DFT results

r2SCAN+rVV10 gives BaIrSb (space group P2_13) a field gradient Vzz (Ir) of 24.5 ×10²¹ V/m² and a field gradient's asymmetry (Ir) of 0.00.

r2SCAN meta-GGA gives V2PdPt9 (space group P4/mmm) a Neel temperature of 252 K, a mean field temperature of 336 K, a magnon bandwidth of 352 meV and a fastest magnon speed of 35 km/s.